| compound | system | functional | remark | result |
|---|---|---|---|---|
| m-zirconium dioxide | Al_{Zr}-Hf_{Zr} | PBE0 | the host may rearrange around Al_Zr–Hf_Zr(+1); the host may rearrange around Al_Zr(+1) | binding energy for Al_{Zr}^+ + Hf_{Zr}^0 → (Al_{Zr}-Hf_{Zr})^+ (isolated defects minus complex) 0.01 eV |
| wurtzite gallium nitride | Ca_{Ga}-Sc_{Ga} | HSE06 | - | binding energy for Ca_{Ga}^+ + Sc_{Ga}^0 → (Ca_{Ga}-Sc_{Ga})^+ (isolated defects minus complex) 0.04 eV; binding energy for Ca_{Ga}^0 + Sc_{Ga}^0 → (Ca_{Ga}-Sc_{Ga})^0 (isolated defects minus complex) 0.01 eV; binding energy for Ca_{Ga}^- + Sc_{Ga}^0 → (Ca_{Ga}-Sc_{Ga})^- (isolated defects minus complex) 0.02 eV |